crystal & case & theory & remark & result \\
\hline
bond-breaking step that turns adsorbed CH$_{3}$CH(CH$_{3}$)CH$_{3}$ into adsorbed CH$_{3}$C(CH$_{3}$)CH$_{3}$ plus hydrogen adatom on Al/Ru-terminated RuAl(110) & - & RPBE//rev-vdW-DF2 & the reactant is unbound in this method, so this means little & activation barrier from the adsorbed reactant 1.21 eV \\
reaction N2H4* → 2 NH2* on Ru(10-15) precovered with 2.4 Me-amd per nm² & 1.69 nm² cell, Me-amd: N,N'-dimethylacetamidinate & optB88-vdW//rev-vdW-DF2 & the same calculation in rev-vdW-DF2 missed its lab check on clean surfaces' barriers & activation barrier from the adsorbed reactant 0.30 eV; reverse activation barrier from the separately adsorbed products 2.32 eV \\